Simulation summary

With r2SCAN, we obtain for the N_C defect in 4H-SiC (4H host, defect of charge +1 at the C site having 4 Si atoms between 1.88 and 1.90 Å away) (remark: such values missed their lab check) an initial-state C 1s core-level shift (CLS) in binding energy vs. pristine bulk, mean over 11 atoms 3.1 Å from the defect centre of 0.49 eV.